Crystal & Space group & System & Method & Remark & Effective activation energy at 300 °C of diffusion by the Pt vacancy, formation plus migration (in the basal plane) [eV] & Effective activation energy at 300 °C of diffusion by the divacancy, formation plus migration (in the basal plane) [eV] & Effective activation energy at 300 °C of diffusion by the Pt interstitial, formation plus migration (in the basal plane) [eV] & Effective activation energy at 300 °C of diffusion by the Si interstitial, formation plus migration (in the basal plane) [eV] \\
\hline
diplatinum silicide & I4/mmm, #139 & Si excess of 0.2 at.% & PBEsol + dilute-defect thermodynamics & the same calculation in r2SCAN missed its lab check on diffusion in compounds & 1.68 & 4.43 & 4.45 & 2.16 \\